Formula, Symmetry, System, Theory, Remark, Result
AsSZr, C2/m, "neutral interstitial nitrogen, simulation box of 30 atoms", r2SCAN+SOC, -, density of states within about 0.4 eV of the Fermi energy 0.121 states/eV per atom
IrO7Sc3, C2221, "neutral oxygen monovacancy (site 4 of 5), simulation box of 44 atoms", r2SCAN, not the ground state, average displacement of first-nearest-neighbor atoms away from the defect site 0.136 Å; maximum atomic displacement in the host lattice 0.463 Å
ordered W0.5Mo0.5Ru3 (10-10), P-3m1, 9.4 Å thick film, r2SCAN+SOC, -, work function 4.40 eV
Al6ScTi, P4/mmm, "neutral aluminum on the titanium site, supercell size: 64 atoms, reference: pure elements", SevenNet-l3i5 (machine-learned potential), -, E_form 1.93 eV
ordered Sn0.25Ge0.6875Si0.0625, P3m1, "neutral tin monovacancy (site 2 of 4), simulation box of 48 atoms", rSCAN, -, density of states within about 0.4 eV of the Fermi energy 0.142 states/eV per atom
As4Cd2Ge, Pnma, "aluminum-on-germanium substitution, 1 out of 4", HSE06, -, computed largest energy gap near the Fermi level 0.652 eV; computed gap between the highest occupied and lowest unoccupied levels 0.000 eV
BCuSSe, I212121, -, r2SCAN+D3(BJ), doubtful, directionally averaged hole effective mass (harmonic mean) 0.677 m0
ordered CdTe0.75Se0.25, P-43m, -, BLYP, -, directionally averaged hole effective mass (harmonic mean) 0.090 m0; highest phonon frequency at q = 0 for the cell used in the calculation 154.2 1/cm; alloy formation enthalpy from the F-43m parent compounds CdSe and CdTe 10.36 meV atom⁻¹
Pt2Rh, I4/mmm, "neutral rhodium monovacancy, simulation box of 27 atoms", HSE06, -, density of states within about 0.4 eV of the Fermi energy 0.984 states/eV per atom
GaOZr6, R-3, -, r2SCAN, -, atomic volume 19.7 Å^3/atom
LaRhAgGa2, P4/nmm, "(100) surface, 8.6 Å film", HSE06, -, computed band gap 0.00 eV
InMg3Zn2 (110), P4/mmm, 4.6 Å thick film, r2SCAN+SOC, doubtful, density of states within about 0.2 eV of the Fermi energy 0.500 states/eV per atom
Ti2MoAl5, P4/mmm, -, PBEsol, -, density of states within about 0.4 eV of the Fermi energy 0.719 states/eV per atom
Co5Cu (11-20), P-6m2, 7.4 Å thick film, r2SCAN, -, computed band gap 0.00 eV
AgLa2P4Pd3, P-4m2, "neutral palladium monovacancy (4-fold site), simulation box of 40 atoms", optB86b-vdW, -, density of states within about 0.4 eV of the Fermi energy 0.345 states/eV per atom
As2CaTa, R-3m, -, r2SCAN, -, a 3.786 Å; unit cell dimension c 20.39 Å
TiCuAl, I4mm, "Ag substituting for Cu, 1 in 9", PBEsol, -, density of states within about 0.4 eV of the Fermi energy 0.701 states/eV per atom
CLaSc, Pmmn, "neutral interstitial nitrogen, supercell size: 36 atoms, reference: pure elements", HSE06, doubtful: it includes the strain energy of another functional's geometry, E_form -2.45 eV
Ir5Mo4V, P4/mmm, -, PET-OMAD-S (machine-learned potential), -, Hill shear modulus 158.0 GPa; Young's modulus E in the Hill approximation 403.6 GPa; elastic constant C11 578.5 GPa; elastic constant C12 104.0 GPa; elastic constant C13 218.3 GPa; elastic constant C33 475.8 GPa
D0c AlPt3, -, "palladium-on-aluminum substitution, 1 out of 8", r2SCAN, -, a 5.510 Å; unit cell dimension c 7.792 Å; mean dopant-site bond length (CN = 12) 2.790 Å; relative change in volume per atom 0.211 %
ordered Y4Ge2.5Sn0.5, I-4, "aluminum-on-germanium substitution (site 1 of 2), with 5% aluminum", r2SCAN, -, density of states within about 0.4 eV of the Fermi energy 0.257 states/eV per atom
AsBiCa2, P4/mmm, "tin-on-bismuth substitution, 1 out of 8", r2SCAN, -, a 3.571 Å; unit cell dimension c 8.442 Å; mean dopant-site bond length (CN = 12) 3.506 Å; relative change in volume per atom -0.602 %
Cs2KMoF6, Fm-3m, "Ra substituting for Cs, 1 in 6", HSEsol, -, total magnetic moment per cell 8 μ_B; largest single-site spin moment (m_max) 1.936 μ_B
Cr2O6Te, P42/mnm, -, MGGAC, -, net spin moment 0.67 μB/atom
CaPdCuGa2, I-4m2, "(100) surface, 4.2 Å film", r2SCAN, -, density of states within about 0.2 eV of the Fermi energy 0.536 states/eV per atom
AlGaInN3, Cc, "cadmium-on-indium substitution, 1 out of 6", HSEsol, "doubtful: the k-mesh, or the interpolation on it, may be too coarse", computed gap between the highest occupied and lowest unoccupied levels 0.000 eV
Zr3MoRu2Si3, Cm, -, r2SCAN, -, a 6.963 Å; unit-cell parameter b 11.87 Å; unit cell dimension c 3.506 Å
B4HfTa (11-20), P6/mmm, 4.7 Å thick film, HSE12s+SOC, -, density of states within about 0.2 eV of the Fermi energy 0.331 states/eV per atom
Hf2Si, I4/mcm, "Pb substituting for Hf, 1 in 16", HSE12s, -, density of states within about 0.4 eV of the Fermi energy 0.350 states/eV per atom
AgIIn2Te3, Cm, -, PBEsol, -, atomic volume 35.7 Å^3/atom
SSeSr3Te, C2/m, -, PET-OMAD-S (machine-learned potential), -, transverse elastic wave velocity in the polycrystal 2.419 km s⁻¹; Θ_D (elastic) 255.1 K
V2CuAl, P4/mmm, "neutral Al-on-V antisite, 32-atom cell, from the pure elements", PBEsol, -, E_form -0.07 eV